DFT results

r2SCAN+rVV10, against HSE06's band edges run on spinel magnesium scandium selenide (Fd-3m), point defect H_i finished: energy separation between the deepest defect level and the nearest band edge = 0.54 eV, donor ionization energy = 0.54 eV, acceptor ionization energy ΔEA from the valence band edge = 1.48 eV
r2SCAN, against HSE06's band edges run on InAlO3 (P63/mmc), vanadium interstitial finished: energy separation between the deepest defect level and the nearest band edge = 1.99 eV
r2SCAN, against HSE06's band edges run on MgBe2S3 (Cc), point defect Li_Be finished: energy separation between the deepest defect level and the nearest band edge = 0.84 eV, acceptor ionization energy ΔEA from the valence band edge = 0.84 eV
r2SCAN, against HSE06's band edges run on Mg2Ti3O8 (P63mc), point defect Al_i finished: energy separation between the deepest defect level and the nearest band edge = 0.79 eV
r2SCAN, against HSE06's band edges run on LuBiO4 (P4/nbm), point defect I_i finished: energy separation between the deepest defect level and the nearest band edge = 0.53 eV
r2SCAN+rVV10, against HSE06's band edges run on h-boron nitride, point defect Be_B finished: energy separation between the deepest defect level and the nearest band edge = 1.25 eV, acceptor ionization energy ΔEA from the valence band edge = 1.25 eV, classical capture barrier height in the configuration coordinate diagram = 12.43 eV, photon energy at the acceptor emission maximum = 3.96 eV
r2SCAN, against HSE06's band edges run on CeNBr (P4/nmm), point defect Mg_i (remark: relaxed again to a c axis 13% longer than its try's) finished: energy separation between the deepest defect level and the nearest band edge = 0.46 eV
r2SCAN, against HSE06's band edges run on alpha-zirconium tungstate, point defect Al_Zr finished: energy separation between the deepest defect level and the nearest band edge = 1.55 eV, Al acceptor ionization energy = 1.55 eV
r2SCAN, against HSE06's band edges run on La3InO6 (Cmc21), point defect Al_i finished: energy separation between the deepest defect level and the nearest band edge = 1.31 eV
r2SCAN, against HSE06's band edges run on Mg2SnGeN4 (Pmn21), point defect Al_i finished: energy separation between the deepest defect level and the nearest band edge = 0.80 eV
r2SCAN+rVV10, against HSE06's band edges run on Ga7Te10 (R32), point defect Cu_Ga finished: energy separation between the deepest defect level and the nearest band edge = 0.66 eV
r2SCAN+rVV10, against HSE06's band edges run on Mg3HgTe4 (P-43m), interstitial Fe finished: energy separation between the deepest defect level and the nearest band edge = 0.88 eV